Calculated properties

Formula; Space group; Case; Functional; Remark; Result
A-lanthana; -; defect pair of Y incorporated on the La sublattice and Hf incorporated on the La sublattice, charge 0, spin 1/2, about C1 symmetry, nucleus: O with 1 Y at 2.23 Å and 3 La at 2.34 to 2.59 Å, part of the defect, 4.9 Å from the atom with the most spin; DD-PBE0 on HSE06 geometries; the sign means little, as η is near 1; e²qQ/h for ¹⁷O 0.94 MHz
unsupported 6-cation-layer HfO2 (001) slab cleaved from the antipolar Pbca phase; -; indexed on a 10.0 × 5.2 × 5.0 Å cell, bare, doped with 2 N for O and 1 O vacancy per 52 Å² cell, dopants in the outermost cation layer; r2SCAN+rVV10; not checked against measurements; "average bond-vector distortion on doping, cation layer 1 counted from the dopant side 0.38 Å; average bond-vector distortion on doping, cation layer 2 counted from the dopant side 0.11 Å; average bond-vector distortion on doping, cation layer 3 counted from the dopant side 0.03 Å; average bond-vector distortion on doping, cation layer 4 counted from the dopant side 0.01 Å; average bond-vector distortion on doping, cation layer 5 counted from the dopant side 0.00 Å; average bond-vector distortion on doping, cation layer 6 counted from the dopant side 0.00 Å"
H3O⁺-mediated Si–Ge bond hydrolysis in SiH(OH)2–GeH3 (SiGe cluster model) in aqueous solution; -; microsolvated by 3 extra waters, 1 mol/L etchant, associative route, not the most favorable path found; LC-ωPBE-D3(BJ)/SMD//B3LYP-D4; "this method missed its lab check; a structure keeps a stray imaginary mode; probably too high, as the hydronium must stay beside the bond; ωB97M-V's barriers for Ge and SiGe are far above those from measured etch rates"; activation free energy at 25 °C (largest rise from the reactants or any earlier minimum) 150.1 kJ/mol
SiH2I2/RhSi(011) (MnP-type, b < a < c setting, Si-terminated) with 12.6 Si/nm² preadsorbed; -; supercell area of 1.58 nm²; r2SCAN+rVV10//rev-vdW-DF2; "the same calculation in rev-vdW-DF2 missed its lab check on clean surfaces; the search may have missed a lower arrangement of the layer"; adsorbate binding energy (negative = attractive) -0.66 eV
P63mc GaN containing 2.7×10²¹ cm⁻³ of As_N substitutional defects (6.25% of N sites); -; periodic dopants in the neutral charge state, lattice vectors of the r2SCAN-relaxed undoped host, spin-orbit effects omitted; HSE06 on r2SCAN geometries; "not checked against measurements; the valence band edge is ill-defined"; "theoretical mean energy of the second-lowest impurity band in the gap relative to the VBM 0.78 eV; theoretical lower edge of the second-lowest in-gap impurity band relative to the valence band maximum 0.06 eV; theoretical upper edge of the second-lowest dopant-induced band in the band gap above the valence-band maximum 1.31 eV; filling of the second-lowest impurity band in the gap 100 %; fraction of the second-lowest impurity band in the gap localized on As 31 %; As-neighbor share of the second-lowest in-gap impurity band 25 %"
amorphous gallium zinc oxide with an atomic Ga:Zn ratio of 5:1; -; Ga atom (bonded to 4 O at 1.85 to 1.88 Å), defect-free quenched configuration #6; HSE06 on r2SCAN geometries; "such values missed their lab check; a learned potential made the glass"; gallium-71 quadrupolar coupling C_Q 14.0 MHz
reaction of adsorbed cyclo[CCCH2CHCHCHCHCH] with adsorbed O to adsorbed cyclo[CCCH2CHCCHCHCH] and OH on Rh(100); -; -; optB88-vdW//rev-vdW-DF2; the same calculation in rev-vdW-DF2 missed its lab check; activation barrier from reactants adsorbed at infinite separation 1.43 eV
monoclinic gallium(III) oxide; -; defect pair of Li incorporated on the Ga sublattice and Hf incorporated on the Ga sublattice, charge 0, spin 1/2, on the Ga site with 6 O at a mean 2.00 Å and the Ga site with 6 O at a mean 2.00 Å, about C1 symmetry, nucleus: Ga with 4 O at 1.81 to 1.90 Å, 1.9 Å from the atom with the most spin; r2SCAN on HSE06 geometries; -; "CQ(⁶⁹Ga) 20.7 MHz; Voronoi spin population of the atom -0.006 electrons"
gas-phase protolysis Ir(EtCp)(CO)2 + HCOOH → Ir(HCOO)(CO)2 + EtCpH; -; EtCpH: 1-ethylcyclopentadiene; ωB97X-D3(BJ); -; "Ir-O bond length in the first product (bond formed by the reaction) 2.12 Å; Mayer bond order (MBO) of the newly formed Ir–O bond in the first product 0.88; Hirshfeld charge of Ir in the first product 0.12 e; distance between the newly bonded H and C atoms in the second product 1.11 Å; second-product Mayer bond order for the newly created H–C bond 0.92"
clean AlN(10-10) slab; -; "surface Al atom (bonded to 3 N, and to N of the adsorbate; 0.1 Å above the adsorbate-free surface's top heavy atom; one of 2 alike) beside intact adsorbed Hf(NEtMe)4, coverage = 0.59/nm2"; r2SCAN ΔSCF on r2SCAN+rVV10 geometries; "its lab check passed, but had no case like this; partly dissociated, with a bond stretched by over 18%; at best metastable, as a reacted form is lower"; "Al 2p3/2 binding energy shift relative to the substrate peak -0.18 eV; Al 2p3/2 core-level shift excluding final-state screening, relative to the same line of the substrate -0.22 eV; final-state contribution to the Al 2p3/2 core-level shift relative to the substrate peak 0.04 eV"
ordered Mg0.125Zn0.875Se; F-43m; Ge incorporated on the Se sublattice, ordered-alloy host, Wyckoff position 16e, coordinated by 4 Zn atoms (mean bond length 2.47 Å); r2SCAN with HSE06 band edges + a polaron self-interaction correction; "may be too deep; the host's gap may be too narrow"; "(−1/−2) level relative to the valence band maximum 2.11 eV; (−1/−2) level's depth below the conduction band minimum 0.38 eV"
monoclinic zirconium dioxide; P21/c; N in an interstitial position, μ_tot(q = +5) = 0 μB, μ_tot(q = +4) = 1 μB, q = +5 in a metastable atomic configuration; DD-r2SCAN; "one charge is never the lowest (negative U); an unsure charge correction"; "mass-weighted lattice relaxation ΔQ between the +5 and +4 charge states 2.38 amu^½ Å; ΔR_max between charge states +5 and +4 0.28 Å"
originally adsorbate-free NiSi(010) (space group setting Pnma, shortest cell edge b) after an uptake of 0.9 S atoms/nm²; -; reaction H2S(g) → S(surface) + H2(g), 1.13 nm² supercell; RPBE//r2SCAN+rVV10; "not checked against measurements; a rebuilt layer, which a real surface needn't reach; the starting surface has a lower form"; average reaction energy from zero to this coverage -1.16 eV
CF2 adsorbed on the clean anatase TiO2(001) surface; -; molecular adsorption, coverage 0.78 nm⁻²; r2SCAN+rVV10; "not checked against measurements; the real surface's reconstruction is left out; the surface is metastable, as it has a lower form; at best metastable, as a reacted form is lower in r2SCAN+rVV10; a bond of the surface opens"; electronic adsorption energy ΔE_ads, exothermic negative -2.94 eV
LaF3 (0001); -; ligand transfer F* + HBr → Br* + HF, which hands Br to a top La atom (originally bonded to 9 F), 1.33 nm² supercell; rev-vdW-DF2//r2SCAN+rVV10; not checked against measurements; "E(most strongly bound state found) − E(separated reactants) -0.91 eV; energy change from the most tightly bound state found to the separated products 0.76 eV"
2H-tungsten diselenide; -; defect pair of a vacant W site and O incorporated on the Se sublattice, 2H polytype, at the measured lattice, charge -3, Cs symmetry, local vibrational mode: the highest of 4; DFT (r2SCAN); -; isotopic shift in harmonic frequency when the defect's ¹⁶O is replaced by ¹⁸O -32.2 cm⁻¹
gaseous MoOCl(NH2); -; name: amidochlorooxomolybdenum; binary-encounter-Bethe (BEB) theory on G0W0 levels//ωB97X-D3(BJ); "not checked against measurements; a ground state's spin is unsure"; "total electron impact ionisation cross-section at 10 eV 0.161 Å²; total electron impact ionisation cross-section at 12 eV 0.597 Å²; total electron impact ionisation cross-section at 15 eV 2.21 Å²; total electron impact ionisation cross-section at 20 eV 5.12 Å²; total electron impact ionisation cross-section at 30 eV 8.95 Å²; total electron impact ionisation cross-section at 50 eV 12.1 Å²"
interstitial Cl in amorphous In-Ga-Zn oxide (In:Ga:Zn = 2:1:2); -; at a site where it rests at charge -1 as a chloride ion, with Cl bonded to Zn at 2.57 Å, Ga at 2.60 Å, Zn at 2.63 Å, In at 2.66 Å, In at 2.98 Å, Fermi level at the conduction band minimum, against ½Cl2; HSE06 (relaxed in HSE06); "a learned potential made the glass; not checked against measurements; one site in one model"; formation energy in charge state -1 -0.43 eV
MoOCl4* → MoCl4* + O* over Si-terminated tetragonal MoSi2(112) in the presence of 6.5 CH3 per nm²; -; supercell area of 1.24 nm²; r2SCAN+rVV10//rev-vdW-DF2; "the same calculation in rev-vdW-DF2 missed its lab check on clean surfaces' barriers; the layer has a lower arrangement that the search missed; the saddle has no imaginary mode on a rigid slab; the surface itself rearranges; the layer rearranges into a higher form than its reference, and a lower one may exist; may include a further rebuilding of the surface; any barrier to entering the layer is left out"; transition-state energy referenced to the vapor-phase reactant -0.29 eV
titanium silicate model compound SiF3-OTi(OH)3 undergoing H3PO4-facilitated Si–O hydrolysis in water; -; microsolvated by 3 extra waters, 1 mol/L etchant, associative route, not the most favorable path found; PBE0-D3(BJ)/SMD//B3LYP-D4; "this method missed its lab check; the metal has fewer neighbors than in many solids, so may react far more easily than its film; the metal may hold too few waters; forms with a further bridge, which can be much lower, were left out"; activation free energy at 25 °C (largest rise from the reactants or any earlier minimum) 59.8 kJ/mol
bare Pt(111) slab; -; "O atom (in O2; bonded to O, and to Pt of the surface) of reacted O3 (split into O2 (on Pt) and O (on Pt)), coverage = 0.94/nm2"; PBEsol ΔSCF on r2SCAN+rVV10 geometries; "not checked against measurements; other products may be lower"; O 1s XPS BE shift (ref. O bonded to O in O3 gas, adsorbate-free surface WF added) -5.10 eV
α-cristobalite SiO2(101) slab bearing 4.9 single silanols (≡Si-OH) per square nanometer of surface; -; "band of the Hf-Cl stretch of Cl bonded to Hf (mixed with the torsion of OH bonded to Si; one mode per cell) at the reacting site after the step O-HfCl3* + O → O-HfOCl2* + Cl (earlier: HfCl4 binds at O-H and loses Cl as HCl), 1.6 nm² surface cell"; DFT (PBEsol); "not checked against measurements; the product may have lower forms; less sure, as it couples to atoms that were held"; IR band intensity per simulation cell (electric field along the surface normal) 0.8 km/mol
Cl occupying the oxygen site in amorphous 1:3:6 In-Ga-Zn oxide; -; site-averaged value; DFT (r2SCAN); "a learned potential made the glass; not checked against measurements; some of the neutral vacancies are shallow in r2SCAN, and may ionise in a larger cell"; Fermi level, counted upwards from the conduction band minimum, at which the ion takes two electrons and parts into a neutral O vacancy and a distant ion (charge +1) 0.49 eV
gaseous Cu(C2H4); -; name: (ethylene)copper; G0W0@ωB97X-D3(BJ)//ωB97X-D3(BJ); not checked against measurements; "BE of occupied level 7 (levels counted from the highest, degeneracies grouped) 13.9 eV; BE of occupied level 8 (levels counted from the highest, degeneracies grouped) 15.6 eV; BE of occupied level 9 (levels counted from the highest, degeneracies grouped) 17.1 eV; BE of occupied level 10 (levels counted from the highest, degeneracies grouped) 20.4 eV; BE of occupied level 11 (levels counted from the highest, degeneracies grouped) 25.4 eV"
crystalline SiGe (F-43m) containing 6.25 Mg_Si impurities per hundred Si sites (1.5×10²¹ cm⁻³); -; long-range-ordered alloy, regularly spaced neutral dopants, constrained to the pristine r2SCAN cell, no SO coupling; LAK on r2SCAN geometries; not checked against measurements; "E_VBM − EF (pristine host, rigid bands, equal hole concentration) 0.660 eV; DOS at the Fermi level in the rigid-band approximation (undoped host, same hole density) 7.8e+21 per eV per cm³"
niobium metal (Nb); Im-3m; unsupported (110) film with a thickness of 1.17 nm, made, 5-atomic-layer slab, ordered N adsorption on the top side at a coverage of 6.4 × 10¹⁴ atoms/cm²; RPBE on rescaled r2SCAN geometries; not checked against measurements; nitrogen adsorption energy ΔE_ads per adatom (referenced to ½ N2, negative if favorable, without zero-point correction) -1.46 eV
dititanium nitride (Ti2N); P42/mnm; P in an interstitial position, most stable, P-for-N kick-out, P surrounded by 6 Ti, host N relaxed off lattice sites, reservoir P2(g); RPBE on rescaled r2SCAN geometries; "not checked against measurements; the lowest interstitial has a host atom off its site, which may take a high barrier to reach; in the undisturbed crystal it would dissolve less, bind to vacancies more strongly and perhaps move faster"; "solution energy E_sol excluding zero-point energy 0.04 eV; heat of solution with the ZPE correction calculated in r2SCAN 0.10 eV"
short-circuited Al(111)/wurtzite Al0.86B0.14N(0001)/Al(111) capacitor; -; single-domain film of 8 cation layers, minority cations ordered in zigzag chains, sharp interfaces, fcc Al electrodes strained to the film lattice; PBEsol with a finer k-mesh on r2SCAN+rVV10 geometries; "the same calculation in r2SCAN+rVV10 missed its lab check; the electrode is strained by up to 5.2%; an electrode reconstructed; includes any change in the interface's bonding"; change in electron barrier height on polarisation reversal (pointing away from the electrode minus towards it) -0.04 eV
amorphous In-Ga oxide (In:Ga = 3:1); -; "O atom (bonded to 4 In; 3.39 Å from the defect) at an O vacancy holding two H (charge +2; as one H on metal and a hydroxyl; the missing O was bonded to 3 In and 1 Ga; nearest metals In at 2.1 Å, Ga at 2.2 Å, In at 2.2 Å, In at 2.5 Å and In at 3.4 Å)"; HSE06 on r2SCAN geometries; "such values missed their lab check; a learned potential made the glass"; C_Q(¹⁷O) -2.35 MHz
reaction Ru(EtCp)* → Ru(cyclo[C(CH2CH2)CHCHCHCH])* + H* on Al/Ru-terminated RuAl(110); -; -; optB88-vdW//rev-vdW-DF2; this method puts whole depositions too far uphill; energy of reaction with all species adsorbed separately 0.26 eV
reaction Ru(MeCp)2* → Ru(cyclo[C(CH2)CHCHCHCH])(MeCp)* + H* on Ru(0001) precovered with 7.5 CO per nm²; -; supercell area of 1.59 nm²; harmonic transition-state theory on r2SCAN+rVV10//rev-vdW-DF2; "the same calculation in rev-vdW-DF2 missed its lab check on clean surfaces' barriers; may be too fast, as any rise to the separated fragments isn't counted"; "base-10 logarithm of the forward reaction rate constant in s⁻¹ at 200 °C 10.0; base-10 logarithm of the forward reaction rate constant in s⁻¹ at 300 °C 10.5; base-10 logarithm of the forward reaction rate constant in s⁻¹ at 400 °C 10.8"
amorphous In-Ga-Zn oxide (In:Ga:Zn = 3:1:1); -; "In atom (bonded to 6 O; to 5 O without the defect; 3.76 Å from the defect) at interstitial H (charge -1; as H on metal; nearest metals In at 1.8 Å, In at 2.2 Å, In at 2.8 Å, Ga at 3.6 Å and In at 3.6 Å)"; HSE06 on r2SCAN geometries; "such values missed their lab check, which had only other elements; a learned potential made the glass; the structure isn't a minimum in HSE06; usually not the lowest form at this charge; includes a lasting rearrangement of the glass"; ¹¹⁵In quadrupolar coupling constant C_Q -152 MHz